Simulation summary

r²SCAN+rVV10 gives the reaction Hf(OtBu)4 → Hf(OtBu)3* + OtBu* (Hf(OtBu)4 = tetrakis(tert-butoxo)hafnium) at a full inhibitor layer of aniline (bound by aniline → C6H6N* + ½ H2; 1.9 per nm²) on Ru (0001), bare (1.57 nm² cell) a Bader charge of the reacting Ru atom at the transition state of 0.19 e, a Bader charge of the reacting Hf atom at the transition state of 2.61 e and a Bader charge of the reacting O atom at the transition state of -1.15 e.